Computed values

Ta on Cd's site in Mg3CdTe4 [P-43m] (an ordered alloy) was studied in r2SCAN+rVV10 with HSE06 band edges (remark: such peaks were too low in GaN), where its emission peak if radiative (electron capture at charge +2) equals 1.79 eV.

An O atom (neighbours Ga at 1.89 Å (which has 5 O), In at 2.15 Å (5 O), In at 2.16 Å (6 O); 2.78 Å from the defect) at interstitial H (charge -1; as H on metal; nearest metals Zn at 1.9 Å, In at 1.9 Å, Zn at 2.1 Å, Zn at 2.2 Å and In at 3.4 Å) in amorphous indium gallium zinc oxide with an atomic ratio of In:Ga:Zn = 2:1:3 was studied in LAK on r2SCAN geometries (remark: such values missed their lab check; a learned potential made the glass; usually not the lowest form at this charge; includes a lasting rearrangement of the glass), where its quadrupole coupling C_Q of ¹⁷O equals -3.49 MHz and its field-gradient asymmetry η equals 0.34.

Within PBE0-D3(BJ)/SMD//B3LYP-D4, H3PO4-promoted Si–N hydrolysis of the silicon nitride model cluster SiF3-NHSiH3 in water (microsolvated by 3 extra waters, 1 mol/L etchant, associative route) (remark: this method missed its lab check) is found to have a Gibbs energy of the first intermediate relative to the separated reactants (adduct, 25 °C) of -2.8 kJ/mol.

the gas-phase dissociative ionization e⁻ + MnCp(CO)(NCMe) → MnCp(NCMe)⁺ (rearranged) + CO + 2 e⁻ (NCMe: acetonitrile) was studied in r2SCAN-D4//ωB97X-D3(BJ) (remark: not checked against measurements; a ground state's spin is unsure), where its thermochemical threshold energy at 0 K equals 6.41 eV.

Within r2SCAN ΔSCF on HSE06 geometries, a Si atom (bonded to 1 H at 1.48 Å and 3 O at 1.62 to 1.63 Å; 2.6 Å from the defect's centre; 2.3 Å into the amorphous SiO2 from the interface at the Ga face (0001) of GaN) at an O vacancy (charge +2; 2.5 Å into the amorphous SiO2 from the interface at the Ga face (0001) of GaN) in a stack of SiO2/GaN structure with polar interfaces (remark: atoms' shifts narrowly missed their lab check; one small model of the interface; a bond of the stack has broken; this charge may be bound only by the small cell; the frozen core made Si's shifts 12% too large in test molecules) is found to have a core-level Si 2p binding-energy shift (relative to the mean line inside the amorphous SiO2 without the defect) of -0.29 eV.

Within HSE06, C_Si-Ti_Si in β-silicon nitride (charge +1, spin 1/2, about C1 symmetry, nucleus: Si with 4 N at 1.72 to 1.73 Å, 1.72 Å from the atom with the most spin, the lower in isotropic coupling's size of 2 such) (remark: the isotropic part lacks core polarization) is found to have a principal ²⁹Si hyperfine value (smallest in size) of 29.2 MHz, a principal ²⁹Si hyperfine value (middle in size) of 30.4 MHz and a principal ²⁹Si hyperfine value (largest in size) of 31.9 MHz.

Within r2SCAN, an In atom (bonded to 5 O; to 4 O without the defect; 3.43 Å from the defect) at interstitial H (charge +1; as a hydroxyl; nearest metals In at 2.6 Å, In at 2.7 Å, In at 2.8 Å, In at 2.9 Å and In at 3.0 Å) in amorphous In-Zn-O with In:Zn = 5:1 (remark: such values missed their lab check, which had only other elements; a learned potential made the glass) is found to have a quadrupole coupling C_Q of ¹¹⁵In of 305 MHz and a field-gradient asymmetry η of 0.51.

Vanadium on the In site in bixbyite indium(III) oxide [Ia-3] (charge 0, spin 1, on the In site with 6 O at a mean 2.19 Å, about C2 symmetry, nucleus: In with 6 O at 2.16 to 2.21 Å, 3.34 Å from the atom with the most spin, mean of 2 alike) was studied in HSE06, where its quadrupole coupling eQVzz/h of ¹¹⁵In equals 166 MHz, its field-gradient asymmetry η equals 0.23, its net spin on the atom (in its Voronoi cell) equals 0.004 electrons, its net s spin on the atom (in its PAW sphere) equals 0.004 electrons and its net p spin on the atom (in its PAW sphere) equals 0.001 electrons.